Computed values

Q: What does r2SCAN+rVV10 with HSE06 band edges give for single-layer WS2 on a Ti3C2Cl2 electrode (remark: this method failed a lab check: a barrier's change between two contacts, against spectra)?
A: The electron barrier is 0.835 eV and the hole barrier is 1.23 eV.

Task: estimate the HSE06 with spin–orbit coupling result for the InxGa1−xSb (x = 0.1875)/In0.25Ga0.75As0.3125Sb0.6875 heterojunction on InAs(001).
Answer: electron barrier from the first layer into the second -0.281 eV, hole barrier from the first layer into the second 0.179 eV, calculated first layer's gap 0.439 eV and calculated second layer's gap 0.336 eV

Q: What does r2SCAN+rVV10 give for Fm-3m Ag(100) on F-43m GaAs(100), fit 2?
A: The shortest distance across is 2.67 Å and the interface dipole is -0.323 eV.

Task: estimate the r2SCAN+rVV10 result for Pm-3m TmIn3(111) on Fd-3m LaMg2(111).
Answer: work of separation 1.84 J/m², shortest distance across 3.03 Å and contact potential 1.06 eV